compound, space group, theory, crystal density [g cm⁻³], energy above the lowest-energy combination of other phases [meV/atom], cohesive energy (E_coh) [eV atom⁻¹]
GeS3Sc, C2/m, r2SCAN+rVV10, 3.23, 50, 4.74
niobium oxide phosphate, C2/c, r²SCAN, 3.79, 19, 6.11